Simulation summary

cubic ZrB$_{12}$ (110)/half-Heusler LiAlGe (110) interface / r2SCAN+rVV10 (remark: this method failed a lab check: work of separation) / interfacial work of separation: 2.31 J m-2
1L-α-In$_{2}$Se$_{3}$ (octahedral In down) supported on Mo (100) / r2SCAN+rVV10 with HSE06 band edges (remark: the sheet didn't stay whole; this method failed a lab check: a barrier's change between two contacts, against spectra) / φ$_{Bn}$: 0.08 eV / φ$_{Bp}$: 1.458 eV
AlGaAs (18.75% Al)/GaAs heterojunction, pseudomorphic on Al$_{0.0625}$Ga$_{0.9375}$As(001) / HSE06+SOC / conduction-band edge of the second layer above that of the first layer: -0.119 eV / valence-band edge of the first layer above that of the second layer: -0.113 eV / calculated band gap of the first layer: 1.534 eV / calculated band gap of the second layer: 1.302 eV
tetragonal TiAl (110)/hexagonal AlB$_{2}$ (10$\bar{1}$1) interface / r2SCAN+rVV10 / interfacial work of separation: 2.91 J m-2 / shortest interatomic distance across the interface: 2.17 Å / ΔΦ (film relative to the substrate): -0.28 eV
Pm-3m ThRh3(100) on Pnma MgB4(101) / r2SCAN+rVV10 / shortest interatomic distance across the interface: 2.04 Å / interface dipole barrier: 1.87 eV
CuAl2 on AlAs(110) / r2SCAN with HSE06 band edges (remark: this method failed its lab check) / φ$_{Bn}$: 0.84 eV / φ$_{Bp}$: 1.15 eV
NbCrN/β-Ga$_{2}$O$_{3}$ (100) metal-semiconductor junction / r²SCAN / specific interface energy γ$_{i}$: -1.16 J m-2
SiGe (59.375% Ge)/SiGe (87.5% Ge) heterojunction, pseudomorphic on Ge(001) / HSE06+SOC / conduction-band edge of the second layer above that of the first layer: 0.261 eV / valence-band edge of the first layer above that of the second layer: -0.160 eV / calculated band gap of the first layer: 0.710 eV / calculated band gap of the second layer: 0.811 eV